{"formula": "CrBr3", "case": "sheet, +1% biaxial strain in its plane", "xc": "r2SCAN+rVV10", "net spin moment [μB/atom]": 0.8}
{"formula": "PbMn", "sg": "P2_13, no. 198", "xc": "DFT (LDA)", "net spin moment [μB/atom]": 1.7}
{"formula": "GaIn3CoLa", "sg": "Cmcm, no. 63", "xc": "DFT (PBE)", "net spin moment [μB/atom]": 0.0}
{"formula": "B2 FeV", "xc": "DFT (PBE)", "net spin moment [μB/atom]": 0.4, "experiment": "saturation moment per atom 0.49 μB (CuZn type, 0 K, ordered state)"}
{"formula": "BiAlFe6N2", "sg": "Fm-3m, no. 225", "xc": "DFT (PBE)", "net spin moment [μB/atom]": 1.2}
{"formula": "Co2RhPt", "sg": "R-3m, no. 166", "xc": "DFT (LDA)", "net spin moment [μB/atom]": 1.2}
{"formula": "EuNi2Au4", "sg": "C2/c", "xc": "PBE+U", "net spin moment [μB/atom]": 1.0}
{"formula": "VPtSi", "sg": "P6_3/mmc, no. 194", "xc": "rSCAN", "net spin moment [μB/atom]": 0.8}
{"formula": "SnVS2Se2", "sg": "P3m1, no. 156", "case": "(0001) biaxial strain, ε = +0.8%", "xc": "PBE+D3(BJ)", "net spin moment [μB/atom]": 0.2}
{"formula": "B20 MnSi", "case": "(001) biaxial strain, ε = +0.5%", "xc": "DFT (LDA)", "net spin moment [μB/atom]": 0.4, "experiment": "unstrained MnSi (B20, P213): saturation moment per atom 0.2 μB (spontaneous moment per Mn; helimagnetic in zero field)"}
{"formula": "FeNiAg2F7", "sg": "Imma, no. 74", "xc": "DFT (r2SCAN)", "net spin moment [μB/atom]": 0.3, "experiment": "saturation moment per atom 0.191 μB (weberite type)"}
{"formula": "Fe5Sc", "sg": "P6/mmm, no. 191", "xc": "DFT (LDA)", "net spin moment [μB/atom]": 1.4}